* clean Al(100) surface after uptake of 6.3 Cl atoms/nm², reaction 1/2 Cl2(g) → Cl(surface), 1.27 nm² cell: RPBE//r2SCAN+rVV10 (remark: r2SCAN+rVV10 missed its lab check; a rebuilt layer, which a real surface needn't reach) coverage-averaged reaction energy, 0 → this coverage -1.98 eV, ΔE_r averaged over the coverage interval starting at 3.1 nm⁻² and ending at this coverage -1.99 eV
* OH-terminated amorphous HfO₂ (6.7 nm⁻² initially) after OH-to-F exchange of 1.7 nm⁻², reaction OH(surface) + HF(g) → F(surface) + H2O(g), 1.20 nm² cell: HSE06//r2SCAN+rVV10 (remark: not checked against measurements; one patch of a glass that a learned potential made) coverage-averaged reaction energy, 0 → this coverage -0.65 eV, ΔE_r averaged over the coverage interval starting at 0.8 nm⁻² and ending at this coverage -0.54 eV